Computed values

1. Tl2GeSe3 (P-1, no. 2): PET-OMAD-S (machine-learned potential) atomic volume 28 A^3/atom
2. In5SnBi2AsTe (P1): MACE-MPA-0 (machine-learned potential) formation energy -0.1 eV per atom